bare TiN(100) slab, reaction [C4H9S]* + WOCl4 → Cl* + [C4H9S]WOCl3* at a full inhibitor layer of butanethiol (bound by BuSH → C4H9S* + ½ H2; 5.6 per nm²), less one molecule per cell,, 1.78 nm² supercell
functional: r2SCAN+rVV10
remark: other bonds change too; the reference layer relaxed to a lower form
Bader partial charge on the reacting Ti atom in the transition-state structure: 1.96 e
Bader partial charge on the reacting S atom in the transition-state structure: -0.48 e
Bader partial charge on the reacting W atom in the transition-state structure: 2.06 e
Bader partial charge on the reacting Cl atom in the transition-state structure: -0.65 e

clean C54-TiSi2(001) surface, reaction [C2H5O]* + MoCl5 → Cl* + [C2H5O]MoCl4 at a full inhibitor layer of ethanol (bound by EtOH → C2H5O* + H*; 5.1 per nm²), 1.57 nm² supercell
functional: r2SCAN+rVV10
remark: an unconfirmed saddle; the slab has a lower form
Bader partial charge on the reacting Ti atom in the transition-state structure: 1.43 e
Bader partial charge on the reacting O atom in the transition-state structure: -1.08 e
Bader partial charge on the reacting Mo atom in the transition-state structure: 2.04 e
Bader partial charge on the reacting Cl atom in the transition-state structure: -0.60 e